polycrystalline bcc W interconnect line with no liner, depth-to-width ratio 2, at 295 K, specularity p = 0, grain length equal to conductor width by PBEsol + a Boltzmann-Landauer line model (remark: not checked against measurements; some of the line model's inputs missed their lab checks) -> R/L at 8 nm trench width 2330 Ω/μm, R/L at 10 nm trench width 1240 Ω/μm, R/L at 15 nm trench width 404 Ω/μm, R/L at 20 nm trench width 186 Ω/μm, R/L at 50 nm trench width 17.8 Ω/μm
amorphous InGaZnO4 of low density (5.24 g/cm³), O atom (neighbours Ga at 1.91 Å (which has 4 O), Zn at 2.04 Å (4 O), In at 2.19 Å (6 O), In at 2.34 Å (4 O); 2.81 Å from the defect) at an O vacancy (charge +1; the missing O was bonded to 1 In, 1 Ga and 2 Zn; nearest metals In at 1.9 Å, Zn at 2.3 Å, Zn at 2.4 Å, Ga at 2.7 Å and Zn at 3.6 Å) by r2SCAN (remark: a learned potential made the glass; this form is never the stable one in HSE06) -> s-channel spin population in the atom's projector augmented-wave sphere 0.011 electrons, α minus β p-electron population in the atom's PAW sphere 0.044 electrons
4H polytype of SiC (P6₃mc) with phosphorus substituted for 6.25% of its silicon atoms (3.0×10²¹ dopants per cm³), dopants: neutral and periodic, site: quasi-cubic, neighbors: 4 C, lattice: undoped r2SCAN, site symmetry: 3m, SOC: off by LAK on r2SCAN geometries (remark: not checked against measurements; another form is close in energy, and other methods may prefer it) -> ratio of free-electron concentration to dopant concentration 1
gas-phase dissociative ionization e⁻ + SnMe3(OSiH3) → SnMe2(OSiH3) + CH3⁺ + 2 e⁻ by PBE0-D3(BJ)//ωB97X-D3(BJ) (remark: not checked against measurements) -> thermochemical reaction threshold ΔE(0 K) 12.85 eV